Computed values

free-standing HfO₂ slab (parent phase: monoclinic P21/c, orientation: (1̄11), cation layers: 6), 2×1 cell, bare, doped with 2 Al for Hf and 1 O vacancy per 87 Å² cell, dopants in the outermost cation layer | one-shot HSE06 on r²SCAN+rVV10 orbitals and geometries (remark: not checked against measurements) | solution energy (taking up corundum and giving off monoclinic HfO2) 0.713 eV per Al
free-standing (100) slab of polar orthorhombic (Pca21) ZrO₂ with 6 cation layers, polar axis c, 1×2 cell, bare, doped with 2 Al for Zr and 1 O vacancy per 51 Å² cell, dopants in the middle layers | one-shot HSE06 on r²SCAN+rVV10 orbitals and geometries (remark: not checked against measurements; includes the doped film's leaving its phase) | solution energy (taking up corundum and giving off monoclinic ZrO2) 0.519 eV per Al